First-principles data

Q: What does r2SCAN meta-GGA give for tetragonal Mg2 O5 Zn3 [I4/mmm] (remark: doubtful: two programs disagree under PBEsol)?
A: The mean lattice thermal conductivity at 300 K is 13.79 W/(m K), the lattice thermal conductivity across the c axis at 300 K is 15.24 W/(m K) and the mean lattice thermal conductivity at 300 K with a single isotope of each element is 14.04 W/(m K).

Q: What does PET-OMat-S (machine-learned potential) give for monoclinic In3 N1 P2 Sc6 [C2/m]?
A: The bulk modulus is 71 GPa.

Q: What does DFT-LDA give for NaGeCl3 [R3c] (remark: doubtful)?
A: The mean electronic relative permittivity is 2.902, the long-wavelength refractive index (mean over directions) is 1.703 and the birefringence (extraordinary less ordinary index) is -0.027.

Q: What does MACE-MPA-0 (machine-learned potential) give for tetragonal Ba1 Bi1 I1 O2 [I4mm]?
A: The formation energy is -1.88 eV/atom.

Q: What does mBEEF give for tetragonal Cu4 S4 Te1 Zn1 [I-4]?
A: The formation energy is -0.28 eV/atom.

Q: What does MACE-MPA-0 (machine-learned potential) give for orthorhombic Mg2 S1 Te3 Zn2 [Pmm2]?
A: The volume is 29.4 Å³/atom.

Task: estimate the HSE06 hybrid DFT result for tetragonal Cd1 K1 Li1 Te2 [I-4m2].
Answer: volume 31.7 Å³/atom

Q: What does PET-MAD-S 1.6 (machine-learned potential) give for rhombohedral Al3 Ga1 In1 P5 [R3m]?
A: The lowest optical phonon at the zone centre (negative if imaginary) is 51.20 cm⁻¹.

Task: estimate the GAM result for rhombohedral Cd1 Se7 Zn6 [R3m] (remark: doubtful: it includes the strain energy of another functional's geometry).
Answer: formation energy -0.50 eV/atom

Task: estimate the optB88-vdW result for orthorhombic Al1 Ga3 Sc2 Zn4 [C222] (on the lattice of Y2Zn4AlGa3).
Answer: density of states within about 0.2 eV of the Fermi level 0.287 states/eV per atom

Q: What does PET-OMat-S (machine-learned potential) give for monoclinic Ca2 Ru2 Zn1 [C2/m]?
A: The highest zone-centre vibration of the computed cell is 273.1 cm⁻¹.

Task: estimate the MACE-MPA-0 (machine-learned potential) result for Z-phase TaCrN [P4/nmm].
Answer: elastic constant C44 108.1 GPa, Poisson's ratio (Hill average) 0.301, longitudinal speed of sound in a polycrystal 5.929 km/s, transverse speed of sound in a polycrystal 3.161 km/s and elastic Debye temperature 470.5 K

Q: What does DFT-LDA give for rhombohedral B1 In1 P1 Sb1 [R3m]?
A: The volume is 20.2 Å³/atom.

Q: What does HSE03 give for monoclinic Al1 B1 N2 [Pm] (at 5 GPa)?
A: The calculated band gap is 2.41 eV.

Task: estimate the HSE12s result for NbRuGe [P-6m2].
Answer: volume 15.0 Å³/atom

Task: estimate the DFT-LDA result for monoclinic Cl2 Hg1 O2 Sn2 [C2/m] (remark: doubtful: it relaxed to a cell whose proportions differ from the given one's by over 8%).
Answer: shear modulus (Hill average) 15.49 GPa, Young's modulus (Hill average) 41.15 GPa, highest zone-centre vibration of the computed cell 485.8 cm⁻¹, Poisson's ratio (Hill average) 0.329, longitudinal speed of sound in a polycrystal 3.043 km/s and transverse speed of sound in a polycrystal 1.537 km/s